Calculated properties

CaSb$_2$F$_{12}$ (C2), V$_{F}^{0}$ (site 1 of 6), 45-atom cell, chemical potentials of the pure elements by HSE06+D3(BJ) (remark: doubtful: it includes the strain energy of another functional's geometry) → ΔE$_f$ 4.78 eV